First-principles data

Crystal	Space group	measured	Method	Remark	Formation energy per atom [eV atom⁻¹]
B32 NaTl	-	formation enthalpy -37.6 kJ/mol (B32)	SevenNet-l3i5 (machine-learned potential)	-	-0.1
Mg₂HgZnO₄	I4mm	-	DFT (PBEsol)	doubtful: it includes the strain energy of another functional's geometry	-1.6
Ag5Sb2Ni3O10	P-1	-	PBE+U	-	-1.0
CsKPdF₆	F4̄3m	-	DFT (PBEsol)	-	-2.1
6R-CaGe2	R-3m	-	PBE+D3(BJ)	doubtful: it includes the strain energy of another functional's geometry	-0.5
CsNbO3	P4mm	-	r2SCAN meta-GGA	doubtful: it includes the strain energy of another functional's geometry	-2.7
Mg₄Ta₂S₉	P3̄c1	-	DFT (PBE)	doubtful: it includes the strain energy of another functional's geometry	-1.2
Y₂Ni₂In	P4/mbm	-	DFT (PBE)	-	-0.5